Computed values

r²SCAN+rVV10 gives wurtzite AlN co-doped with Mg (16.7% of cation sites) and Hf (16.7% of cation sites) ((0001)-oriented film at -2% biaxial strain, single Al<sub>32</sub>Mg<sub>8</sub>Hf<sub>8</sub>N<sub>48</sub> special quasirandom structure, lowest unconstrained polarization-switching path found for 48 formula units) (remark: not checked against measurements) a polarisation switching barrier of 69.3 meV per formula unit.

r²SCAN+rVV10 gives the reaction O-W(NtBu)2(NMe2)* + NH3 → O-W(NtBu)(NH2)(NHtBu)(NMe2)* (addition across a double bond; following O-H* + W(NtBu)2(NMe2)2 → O-W(NtBu)2(NMe2)* + HNMe2; the grafted W is bonded to one O of the surface) on hydroxylated α-cristobalite SiO<sub>2</sub>(101) (single silanols, 4.9 OH/nm²) (1.63 nm² supercell) (remark: not checked against measurements) a product energy relative to the isolated reactants of 0.13 eV and a ΔE from the isolated reactants to the product at the lowest-energy site found of -0.32 eV.

HSE gives a nearest-neighbor C<sub>Al</sub>–Zr<sub>Al</sub> pair in alpha-Al<sub>2</sub>O<sub>3</sub> in R-3c (charge +1, spin 1/2, about C3 symmetry, nucleus: O with 4 Al at 1.84 to 2.00 Å, 3.86 Å from the atom with the most spin, mean of 3 alike) (remark: this charge is never the stable one) an oxygen-17 hyperfine interaction tensor eigenvalue closest to zero of -5.43 MHz, an intermediate-magnitude principal value of the ¹⁷O hyperfine tensor of -5.45 MHz, a ¹⁷O HFC principal value A<sub>ii</sub> (greatest in magnitude) of -7.81 MHz and a core-polarization contribution to the ¹⁷O isotropic hyperfine coupling constant of 0.42 MHz.

rev-vdW-DF2 predicts that an ordered monolayer of the phosphonic acid C6H2F5O3P (R-PO(OH)2 → RPO3H* + H*, R = pentafluorophenyl, H* on a surface anion) on unfunctionalized AlN(10-10) (surface density 2.59 molecules per nm², 2 in each cell) (remark: protons moved, so the layer isn't quite the equation's product) has an avg. no. of bonds to substrate of 2 per molecule and a mean bonding distance between oxygen in the molecule and aluminum in the surface of 1.77 Å.

r²SCAN molecular dynamics predicts that one impact of a neutral 5 eV Cl atom on restructured a-Si<sub>3</sub>N<sub>4</sub> with NH<sub>2</sub> and NH (incident along the normal, aimed at a point 0.1 Å from the highest Si atom, on a line that passes 0.60 Å from H 0.7 Å above the top and 0.66 Å from N at the top, slab at 0 K, at the moment of the greatest force on the projectile) (remark: one trajectory, not a mean; a learned potential made the glass) has a force felt by the impacting particle of 5.4 eV/Å, a distance r from the incident particle to the nearest Si atom of 1.94 Å and a depth z of the projectile (z = 0 at the topmost host atom, z > 0 below) of -0.21 Å.

transition-state theory with Eckart tunneling on r²SCAN-D4//ωB97X-D3(BJ) predicts that the gas-phase abstraction Al(C2H5)3 + F → Al(CH3CH)(C2H5)2 + HF (remark: in ωB97M-V at 300 °C it's limited by collisions, so only an upper bound; overstated, as the saddle lies below the reactants; the pair may be trapped as a complex) has a log₁₀ of the second-order rate constant (cm³ molecule⁻¹ s⁻¹) in the infinite-pressure limit at 100 °C of -9.3, a log₁₀ of the second-order rate constant (cm³ molecule⁻¹ s⁻¹) in the infinite-pressure limit at 200 °C of -9.2, a log₁₀ of the second-order rate constant (cm³ molecule⁻¹ s⁻¹) in the infinite-pressure limit at 300 °C of -9.2 and a log₁₀ of the second-order rate constant (cm³ molecule⁻¹ s⁻¹) in the infinite-pressure limit at 400 °C of -9.1.

r²SCAN predicts that a nearest-neighbor N<sub>As</sub>–S<sub>As</sub> pair in GaAs (defect charge of +1) has a Bader charge on a single Ga atom at 4.3 Å from the defect centre of 0.75 e, a mean Bader charge per atom for 2 As atoms lying 4.4 Å from the defect center of -0.67 e and a Bader charge on a single As atom at 5.2 Å from the defect centre of -0.67 e.

r²SCAN-D4/SMD//B3LYP-D4 predicts that aqueous Ta-O scission with H<sub>3</sub>PO<sub>4</sub> as the etching species (TaO(OH)<sub>2</sub>-OTaO(OH)<sub>2</sub> cluster for Ta<sub>2</sub>O<sub>5</sub>) (2 additional explicit water molecules, 1 M etchant, pathway in which the metal first binds the incoming group) (remark: this method missed its lab check; includes the metal's uptake of water; the metal may hold too few waters; forms with a further bridge, which can be much lower, were left out) has a Gibbs free energy of the product complex relative to the separated reactants at 25 °C of -65.8 kJ/mol.

HSE gives wurtzite Zn<sub>0.67</sub>Mg<sub>0.33</sub>O with silicon substituted on 2.08% of cation sites and a compensating cation-vacancy concentration of 2.08% of cation sites (zero stress, one Zn<sub>30</sub>Mg<sub>16</sub>SiO<sub>48</sub> special quasirandom structure (SQS), single-domain) (remark: not checked against measurements) a stiffness matrix element C11 of 191 GPa, a stiffness matrix element C12 of 101 GPa, a stiffness matrix element C13 of 91 GPa, a stiffness matrix element C33 of 182 GPa and a stiffness matrix element C44 of 45 GPa.

r²SCAN predicts that tetragonal (P42/nmc) HfO2 with Si on 3.12% of the cation sites and Ce on 3.12% of the cation sites (stress-free, one quasi-random Hf30SiCeO64 cell) (remark: the same calculation in r2SCAN+rVV10 missed its lab check; the tetragonal cell is distorted, and is tetragonal only on average) has an energy difference from the polar Pca2_1 phase, E − E(Pca2_1) of 4.4 meV per formula unit.

r²SCAN+rVV10 gives the band of the O-H stretch of OH bonded to Ga (one mode per cell) at the reacting site after the step O-H* + O-AlMe2* → (O)2AlMe* + CH4 (earlier: AlMe3 monomer binds at O-H and loses Me as CH4) on amorphous InGaZnO<sub>4</sub> slab bearing 6.9 OH per square nanometer of surface (cell area 1.2 nm²) (remark: not checked against measurements; one small patch, and a learned potential made the glass; noisy force constants; the product may have lower forms) an IR band intensity per simulation cell (electric field along the surface normal) of 8.6 km/mol.

RPBE//rev-vdW-DF2 gives the dissociation of adsorbed CH<sub>3</sub>OH into adsorbed CH<sub>3</sub>O and H on the Ru(0001) surface precovered with 1.9 MeCp ligands per nm² (surface cell area 1.59 nm²) a reaction barrier measured from the adsorbed reactant of 0.67 eV and an E<sub>a</sub>,rev (from separately adsorbed products) of 1.16 eV.